{"compound": "NbCoTe2", "space_group": "Cmce", "method": "DFT (r2SCAN)", "average DOS within approximately ±0.4 eV of the Fermi level [states/eV per atom]": 0.814}
{"compound": "K2NaZnF6", "space_group": "I4/m", "method": "DFT (LDA)", "average DOS within approximately ±0.4 eV of the Fermi level [states/eV per atom]": 0.734}